Calculated properties

Crystal	Case	Method	Result
gaseous MoCl5(NCO)	name: pentachloro(isocyanato)molybdenum	ωB97M-V//ωB97X-D3(BJ)	positive-ion energy change on relaxing from the neutral's geometry (ion undergoes rearrangement) -2.14 eV; anion relaxation energy (E_relaxed − E_neutral geometry) -0.28 eV
gaseous SbFCl2	name: dichlorofluoroantimony	ωB97M-V//ωB97X-D3(BJ)	energy of the optimised cation relative to the vertically ionised molecule -0.30 eV; anion relaxation energy (E_relaxed − E_neutral geometry) -1.46 eV
gaseous H2SO4	name: sulfuric acid	ωB97M-V//ωB97X-D3(BJ)	energy of the optimised cation relative to the vertically ionised molecule -0.90 eV
gaseous SiCl2(OH)	name: dichloro(hydroxo)silicon	ωB97M-V//ωB97X-D3(BJ)	energy of the optimised cation relative to the vertically ionised molecule -1.39 eV; anion relaxation energy (E_relaxed − E_neutral geometry) -1.14 eV
gaseous Se(SiMe3)2	name: bis(trimethylsilyl)selenium	ωB97M-V//ωB97X-D3(BJ)	energy of the optimised cation relative to the vertically ionised molecule -0.39 eV
gaseous Sn(CH2Ph)Cl3	name: (benzyl)trichlorotin	ωB97M-V//ωB97X-D3(BJ)	energy of the optimised cation relative to the vertically ionised molecule -0.32 eV; anion relaxation energy (E_relaxed − E_neutral geometry) -1.44 eV
gaseous AsBr2	name: arsenic dibromide	ωB97M-V//ωB97X-D3(BJ)	energy of the optimised cation relative to the vertically ionised molecule -0.14 eV
gaseous IrCp(CO)(NMe3)	name: carbonyl(cyclopentadienyl)(trimethylamine)iridium	ωB97M-V//ωB97X-D3(BJ)	energy of the optimised cation relative to the vertically ionised molecule -0.25 eV
gaseous AlCl3(SMe2)	name: trichloro(dimethyl sulfide)aluminium	ωB97M-V//ωB97X-D3(BJ)	ΔE for relaxation of the cation from the neutral geometry to a weakly bound fragment complex -1.16 eV
gaseous HNEtMe	name: ethylmethylamine	ωB97M-V//ωB97X-D3(BJ)	energy of the optimised cation relative to the vertically ionised molecule -0.68 eV
gaseous MoF5(SH)	name: pentafluoro(sulfanyl)molybdenum	ωB97M-V//ωB97X-D3(BJ)	positive-ion energy change on relaxing from the neutral's geometry (ion undergoes rearrangement) -1.39 eV; anion relaxation energy (E_relaxed − E_neutral geometry) -0.74 eV
gaseous TaCl4(OH)	name: tetrachloro(hydroxo)tantalum	ωB97M-V//ωB97X-D3(BJ)	energy of the optimised cation relative to the vertically ionised molecule -1.23 eV; anion relaxation energy (E_relaxed − E_neutral geometry) -0.30 eV